## NbSiC2 (P63mc, No. 186), -2.4% uniaxial strain parallel to [11-20]
PBE results
electronic density of states near the Fermi level (within about 0.2 eV): 0.444 states/eV per atom
E_strained − E_unstrained: 7.138 meV/atom
longitudinal stress in uniaxial tension (+) or compression (−): -7.723 GPa

## NaAgF2 (P3m1)
vdW-DF2 results
enthalpy of formation: -2.25 eV atom⁻¹

## GeSb2S4 (R3m, No. 160)
rev-vdW-DF2 results
cell volume per atom: 23.2 Å³/atom

## HfGeO4 (P-4m2), at 4 GPa
LDA results
remark: doubtful
hole effective mass m_h* harmonically averaged over directions: 1.595 m₀

## Zr2TaNbN4 (Pmm2)
PET-MAD-S 1.6 (machine-learned potential) results
cell volume per atom: 11.3 Å³/atom

## TaSi2C3 (Imm2), +3% biaxial strain in the (001) plane
rev-vdW-DF2 results
cell volume per atom: 12.0 Å³/atom

## SnO (tin monoxide), two-dimensional (2D) nanosheet, uniaxial strain of +1% in the sheet plane, transverse to the shortest primitive vector
HSE06@PBE results
calculated E_gap: 3.30 eV

## infinite-layer CaCuO2, lattice fixed to that of CaFeO2
PBEsol results
electronic density of states near the Fermi level (within about 0.2 eV): 0.169 states/eV per atom
mean Fermi velocity ⟨v_F⟩: 6.860 10⁵ m/s